DFT results

## OH-terminated amorphous HfO2 (6.7 OH nm⁻²), surface Hf atom (bonded to 6 O, and to N of the adsorbate; 3.2 Å below the adsorbate-free surface's top heavy atom) beside intact adsorbed pyridine, θ = 0.84 nm⁻²
r²SCAN ΔSCF on r²SCAN+rVV10 geometries results
remark: its lab check passed, but had no case like this; one small patch, and a learned potential made the glass; less sure for a transition metal in a compound
Hf 4f7/2 chemical shift referenced to the substrate's own Hf 4f7/2 line: 0.25 eV
initial-state Hf 4f7/2 chemical shift referenced to the substrate signal: 0.19 eV
Hf 4f7/2 XPS shift due to final-state effects, measured from the substrate's own peak: 0.06 eV